Simulation summary

In2TeSe [P2/m]
functional: vdW-DF2
E_form: -0.43 eV/atom

Cu2CdGeSTe3 [Cm]
functional: HSE06 hybrid DFT
E_form: -0.34 eV/atom

MgNi4As2 [P42/mnm]
functional: HSE06 hybrid DFT
remark: doubtful: it includes the strain energy of another functional's geometry
E_form: -0.35 eV/atom

Ga3Al2As3PSb [C2]
functional: r2SCAN meta-GGA
E_form: -0.45 eV/atom